Computed values

crystal & functional & remark & transition-state Al–C bond length for the bond being broken [angstrom] & imaginary frequency of the transition state (magnitude, rigid slab) [cm⁻¹] & q$_{Bader}$(ads) at the TS [e] & ZPE difference between transition state and initial state [eV] \\
\hline
elementary step AlH(CH$_3$)$_2$Cl* → AlH(CH$_3$)Cl* + CH$_3$* over Al/Cu-terminated CuAl$_2$(101) (θ phase) & rev-vdW-DF2 & the barrier may be far too high, as the path may not begin at the reactant's lowest pose & 2.64 & 140 & -0.95 & 0.03 \\
the reaction Al(C2H5)2(EtCp)* → Al(C2H5)2* + (EtCp)* on Al-terminated Ni2Al3(10-11) & rev-vdW-DF2 & - & 2.59 & 34 & -1.81 & -0.01 \\